Computed values

CsGaSe2 in C2/c, at 0.5 GPa by GLLB-SC -> computed lowest direct band-gap energy E_dir 4.527 eV
CdMgTe4Zn2 in Pm, #6 by DFT-PBEsol -> formation enthalpy -0.5 eV per atom